{"formula": "Si(100)-(2×1) passivated with one F per dimer atom (two per dimer)", "case": "etch step (*Si)2(*SiF)Si• + CCl4(g) → (*Si)2(*SiF)SiCl + CCl3(g) (the dangling bond taking Cl from CCl4), surface area of 1.18 nm² per cell", "xc": "r²SCAN+rVV10", "zero-point energy change upon adsorption prior to reaction [eV]": 0.01, "zero-point correction to ΔEr, non-interacting reactants to non-interacting products [eV]": -0.01}
{"formula": "gas-phase reaction La(NMe2)3 + NH3 → La(NH2)(NMe2)2 + HNMe2", "xc": "r²SCAN-D4//PBE0-D3(BJ)", "remark": "not checked against measurements", "ΔrH(298 K) [kJ mol⁻¹]": 4.4}
{"formula": "reaction MoCl3I(g) + e⁻ → MoCl2I⁻(g) + Cl(g)", "xc": "r²SCAN-D4//ωB97X-D3(BJ)", "remark": "not checked against measurements", "0 K thermochemical limit for the reaction [eV]": 1.22}
{"formula": "fluorinated (-111)-oriented slab of monoclinic HfO2 with 18.3 × 10¹⁴ fluorine atoms per cm²", "case": "reaction Hf(hfac)3* + F* + Hhfac(g) → Hf(hfac)4* + HF(g) at a top Hf atom (originally bonded to already come out onto the surface, 6.3 Å from its site, and has 6 F), restructured surface, 1.31 nm² supercell", "xc": "r²SCAN+rVV10", "remark": "not checked against measurements; crowded by its periodic images; the surface has many rebuilt forms, and lower ones may exist; the surface is metastable, as it has a lower form", "ΔE_rxn for the ligand-uptake step [eV]": 0.17}
{"formula": "Hf1 O2", "case": "oxygen recoil atom, monoclinic baddeleyite, a < b < c, β = 99°, PKA coordinated by 4 Hf, 192-atom supercell at 0 K, recoil direction about 3° from [001] and 50° from the direction to a bonded neighbor, impact parameter 0.2 Å to the O atom 2.6 Å ahead", "xc": "r²SCAN molecular dynamics", "remark": "this method missed its lab check in oxides; may be off, as a trajectory didn't conserve energy well; from the kinematics of one head-on collision with a free atom", "minimum incident Xe ion energy to transfer the threshold displacement energy (any surviving defect) [eV]": 50.9, "threshold electron energy for any lasting knock-on damage [keV]": 128}
{"formula": "clean Si0.5Ge0.5(100)-p(2×2) with buckled dimers", "case": "O atom (bonded to H and C) of intact adsorbed hexafluoroacetylacetone (enol), θ = 0.82 nm⁻²", "xc": "HSE06 ΔSCF on r²SCAN+rVV10 geometries", "remark": "not checked against measurements; one random arrangement of the alloy", "core-level O 1s binding-energy shift (relative to O bonded to H and C in gaseous Hhfac) [eV]": -2.60}
{"formula": "polar orthorhombic (Pca21) Hf0.5Zr0.5O2 with Ge on 6.25% of the cation sites", "case": "(111) film at -2% biaxial strain, one quasi-random Hf15Zr15Ge2O64 cell, single domain, axis 1 the long one and 3 along the polarization as counted from fluorite", "xc": "DFT-PBEsol", "remark": "not checked against measurements", "stress-form piezoelectric constant (e33) [C/m2]": -2.36, "stress-form piezoelectric constant (e31) [C/m2]": -2.35, "stress-form piezoelectric constant (e32) [C/m2]": -2.35, "stress-form piezoelectric constant (e15) [C/m2]": -0.39, "stress-form piezoelectric constant (e24) [C/m2]": 0.98}
{"formula": "w-AlN", "case": "Hg_Al defect, total spin moment of 1 μB in the 0 charge state and 0 μB in the -1 charge state", "xc": "DD-r²SCAN", "remark": "from an extrapolated curve; such barriers missed their lab check, and real ones can be far lower", "classical barrier to hole trapping by the defect in charge state -1, from configuration-coordinate curves [eV]": 0.56}
{"formula": "zinc-blende BP", "sg": "F-43m", "case": "Ta on B's site, neutral, 2 unpaired electrons, 1e20 defects/cm³", "xc": "r²SCAN + T-matrix and Boltzmann transport", "remark": "this method missed its lab check; leaves out scattering by the defect's spin or reorientation", "mean inverse phonon lifetime at 1.5 THz from defect-induced force-constant changes alone [ns⁻¹]": 0.19, "mean inverse phonon lifetime at 2 THz from defect-induced force-constant changes alone [ns⁻¹]": 0.64, "mean inverse phonon lifetime at 3 THz from defect-induced force-constant changes alone [ns⁻¹]": 3.7, "mean inverse phonon lifetime at 4 THz from defect-induced force-constant changes alone [ns⁻¹]": 15, "mean inverse phonon lifetime at 6 THz from defect-induced force-constant changes alone [ns⁻¹]": 260, "mean inverse phonon lifetime at 8 THz from defect-induced force-constant changes alone [ns⁻¹]": 190}
{"formula": "pristine rutile SnO2(110)", "case": "reaction Sn(OCH3)* + CH3OH(g) → Sn(OCH3)2* + H* (on O) at a top Sn atom (originally bonded to 5 O), surface area of 1.29 nm² per cell", "xc": "ωB97M-V//r²SCAN+rVV10", "remark": "not checked against measurements; a state may be metastable; sensitive to the slab's thickness", "ΔE_rxn for the ligand-uptake step [eV]": 0.02}
{"formula": "fragmentation of adsorbed CH2C(CH2)NCHC into CH2C(CH2)N and CHC adspecies on Si-terminated NiSi2(111)", "xc": "RPBE//rev-vdW-DF2", "activation energy from the adsorbed reactant [eV]": 1.43}
{"formula": "C2H6_ads → 2 CH3_ads on TiSi(210) (Si termination, b < c < a)", "xc": "RPBE//rev-vdW-DF2", "remark": "not checked against measurements", "reaction energy with each species adsorbed separately [eV]": 0.94}
{"formula": "the gas-phase dissociative ionization e⁻ + SiH3Et → SiH2Et⁺ + H + 2 e⁻", "xc": "B2GP-PLYP-D3(BJ)//ωB97X-D3(BJ)", "remark": "not checked against measurements", "0 K thermochemical limit for the reaction [eV]": 10.90}
{"formula": "gas-phase dissociative ionization e⁻ + MoCl3(NCMe)2 → MoCl3(NCMe)⁺ + MeCN + 2 e⁻", "case": "NCMe: acetonitrile", "xc": "ωB97M-V//ωB97X-D3(BJ)", "remark": "not checked against measurements", "0 K thermochemical limit for the reaction [eV]": 8.11}
{"formula": "a-SiO2 surface at a coverage of 4.1 Si-CH3 nm⁻²", "case": "etch step (*O)3Si(CH3) + HF(g) + H2O(g) → (*O)2SiF(CH3) + *OH + H2O(g) (HF breaking the Si-O back bond, with H2O as the proton's relay), Si site, reactant r(Si-O) = 1.62, 1.64, 1.67 Å and r(Si-C) = 1.85 Å, rupture of the 1.62 Å bond, A_cell = 1.45 nm²", "xc": "RPBE//r²SCAN+rVV10", "remark": "not checked against measurements; a better way to the gas may need less; may include the release of crowding strain; one patch of a glass that a learned potential made; one site of one small amorphous model", "desorption energy of the gas-phase product [eV]": 0.08}
{"formula": "O-deficient site (V_O) with 2 H added, close to the a-Al2O3/a-InGa3Zn2O8 interface", "case": "5.2 angstroms inside the Al2O3 (amorphous) from interface 1", "xc": "DFT-r2SCAN", "remark": "one site in one model; one charge is only metastable; the passivant doesn't stay bonded at the defect; the same calculation in HSE06 missed its lab check", "+4/+3 trap level above the valence band edge of amorphous InGa3Zn2O8 [eV]": 3.53, "+3/+2 trap level above the valence band edge of amorphous InGa3Zn2O8 [eV]": -0.70}
{"formula": "amorphous Si3N4 with 4.3 NH2 and 4.3 NH per 100 Å² of surface", "case": "tetrakis(dimethylamido)hafnium adsorbed on a full inhibitor layer of butanoic acid (bound by nPrCOOH + NH2* → C4H7O2* + NH3; 4.3 per nm²), less one molecule per cell,, at a gas pressure of 10 Pa, in a 1.16 nm² simulation cell", "xc": "transition-state theory on ωB97M-V//r²SCAN+rVV10", "remark": "not checked against measurements; one patch of a glass that a learned potential made; the slab has a lower form; with estimated vibrations", "log10 θeq of the intact molecule at 250 °C, neglecting reactions": -8.1}
{"formula": "gas-phase dissociative electron attachment e⁻ + Si(OH)(OEt)2 → Si(OEt)2⁻ + OH", "xc": "ωB97M-V//ωB97X-D3(BJ)", "remark": "not checked against measurements", "0 K thermochemical limit for the reaction [eV]": 3.50}
{"formula": "wurtzite Al0.75Sc0.25N with Ga on 8.33% of the cation sites", "case": "(0001) film at +3% biaxial strain, one quasi-random Al32Sc12Ga4N48 cell", "xc": "DFT-r2SCAN", "remark": "the same calculation in r2SCAN+rVV10 missed its lab check", "electromechanical coupling coefficient k_t² [%]": 27.0}
{"formula": "rutile-type TiO2 with 1 Sc and 1 Ta substituted on the Ti sublattice per 8-formula-unit cell", "case": "lowest-energy ordering found, stress-free lattice, symmetry P1, ideal rutile axes chosen so that a ≤ b, single domain, mechanically clamped response at 0 K", "xc": "DFT-PBEsol", "remark": "the same calculation in r2SCAN+rVV10 missed its lab check; functionals give different space groups; the cell is polar, so this may be a frozen ferroelectric's response; undoped rutile TiO2 comes out much too soft", "min. principal dielectric constant (static)": 120, "middle principal value of the diagonalised static permittivity tensor": 150, "largest principal zero-frequency dielectric constant": 299}
{"formula": "hydroxylated ZrO2(-111) in the monoclinic phase, with 4.5 bridging OH/nm²", "case": "MoO2Cl2 adsorbed on a full inhibitor layer of (dimethylamino)trimethylsilane (bound by SiMe3(NMe2) + H* → SiC3H9* + C2H7N; 3.0 per nm²), less one molecule per cell,, A = 1.33 nm² per cell", "xc": "transition-state theory on r²SCAN+rVV10", "remark": "not checked against measurements; with estimated vibrations", "Arrhenius activation energy of molecular desorption at 400 °C [eV]": 1.87, "log10 of the desorption prefactor of the molecularly adsorbed species in s⁻¹ at 400 °C": 18.7, "log10 of the rate coefficient for molecular desorption in s⁻¹ at 250 °C": 0.6, "log10 of the rate coefficient for molecular desorption in s⁻¹ at 400 °C": 4.6, "log10 of the rate coefficient for molecular desorption in s⁻¹ at 550 °C": 7.2}
{"formula": "gas-phase ion-pair formation e⁻ + SnCl2(NEt2) → SnCl(NEt2)⁺ + Cl⁻ + e⁻", "xc": "ωB97M-V//ωB97X-D3(BJ)", "remark": "not checked against measurements", "0 K thermochemical limit for the reaction [eV]": 6.30}
{"formula": "amorphous oxide of In and Zn in the atomic ratio 1:3", "case": "O atom (neighbours Zn at 1.94 Å (which has 4 O), Zn at 2.05 Å (4 O), Zn at 2.07 Å (4 O), In at 2.30 Å (5 O); 2.68 Å from the defect) at an O vacancy (charge +1; the missing O was bonded to 2 In and 2 Zn; nearest metals Zn at 1.8 Å, Zn at 2.3 Å, In at 2.4 Å, In at 2.6 Å and Zn at 2.8 Å)", "xc": "LAK on r²SCAN geometries", "remark": "a learned potential made the glass; it may ionize in a larger cell; this form is never the stable one in HSE06", "integrated s spin density within the atom's PAW sphere [electrons]": 0.008, "atomic p spin population (PAW sphere) [electrons]": 0.034}
{"formula": "In1 Sb1", "sg": "F-43m", "case": "selenium replacing antimony at the intrinsic stacking fault on the (111) plane, +1 charge state, referenced to the corresponding bulk site on the energetically favored side of the polar fault", "xc": "r²SCAN (VASP)", "remark": "not checked against measurements; uncertain by about 0.005 eV from the potential step across the fault", "segregation energy E_seg (negative if favourable) in locally hexagonal stacking, 0.5 Å from the fault centre on the anion-face side [eV]": -0.017, "segregation energy in a hexagonally stacked layer 3.3 Å from the fault centre towards the cation face [eV]": -0.007, "E_site (cubic stacking, 4.3 Å from the fault midplane toward the anion face) [eV]": 0.006, "E_site at d = 7.1 Å from the fault center (cation-face side, cubic layer) [eV]": 0.009}
{"formula": "pair of neutral Co and La atoms in vacuum", "case": "lowest potential curve found, separated-atom asymptote set to zero", "xc": "scalar-relativistic LDA", "remark": "not checked against measurements", "interaction energy at a separation of 1.3 Å [eV]": 21.06, "interaction energy at a separation of 1.4 Å [eV]": 9.115, "interaction energy at a separation of 1.5 Å [eV]": 1.817, "interaction energy at a separation of 1.6 Å [eV]": -2.513, "interaction energy at a separation of 1.8 Å [eV]": -6.155, "interaction energy at a separation of 2 Å [eV]": -6.654}
{"formula": "aqueous conversion of [NbOF3(OH)(H2O)]⁻ (distorted octahedral, singlet) to [NbOF3(OH)]⁻ (square pyramidal, singlet)", "case": "balancing H2O in the liquid state", "xc": "ωB97M-V/SMD//B3LYP-D4 with no outer waters", "remark": "not checked against measurements", "standard Gibbs energy difference (products − reactants) at 25 °C [kJ mol⁻¹]": 7.2}
{"formula": "[1-100] symmetric tilt grain boundary with boundary plane (11-28) in hcp Ru", "xc": "DFT-r2SCAN", "minimum Ru–Ru separation [Å]": 2.45}
{"formula": "bare (110) face of RuAl", "case": "surface Ru atom (bonded to 6 Al and 4 Ru, and to O of the adsorbate; level with the adsorbate-free surface's top heavy atom) beside intact adsorbed MoOCl4, θ = 1.00 nm⁻²", "xc": "RPBE ΔSCF on r²SCAN+rVV10 geometries", "remark": "its lab check passed, but had no case like this; its calibration, in a metal, may not carry over; at best metastable, as a reacted form is lower", "Fermi-referenced Ru 3d5/2 XPS binding energy calibrated to a single measured peak [eV]": 278.56}
{"formula": "B4 ZnO", "case": "Na_Zn defect, defect charge -1, concentration 1e20 cm⁻³, carrier-phonon scattering not included", "xc": "HSE06 (partly with r²SCAN force constants) + T-matrix and Boltzmann transport", "remark": "the same calculation in r2SCAN missed its lab check on dopants that give free carriers; the defect's scattering is probably a little low; the longest shear waves are probably too slow", "mode-averaged phonon-defect scattering rate at ν = 0.5 THz [ns⁻¹]": 0.029, "mode-averaged phonon-defect scattering rate at ν = 1 THz [ns⁻¹]": 0.36}
{"formula": "1T-PtSe2 monolayer, free-standing, with one top-side Se point vacancy and one Ta atom", "case": "at its adsorption site for approach from above", "xc": "r²SCAN+rVV10", "remark": "this method missed its lab check", "z − z_mid, with z_mid the mid-plane of the sheet [Å]": 1.07}
{"formula": "C", "sg": "Fd-3m", "case": "K_i defect", "xc": "DD-RSH-CAM", "remark": "the carriers may be the host's own; a lower state may be missing; not converged with the cell's size; this method missed its lab check", "transition level ε(+/0) measured from the VBM [eV]": 2.89, "transition level ε(+/0) measured down from the CBM [eV]": 2.66}
{"formula": "atomic Cl adsorbed on Si-terminated ZrSi2(021) (axes c < a < b)", "xc": "detailed balance with unit sticking on optB88-vdW//rev-vdW-DF2", "remark": "the same calculation in rev-vdW-DF2 missed its lab check on binding energies", "log10(kd/s⁻¹) for desorption at 200 °C": -26.6, "log10(kd/s⁻¹) for desorption at 300 °C": -19.5, "log10(kd/s⁻¹) for desorption at 400 °C": -14.5}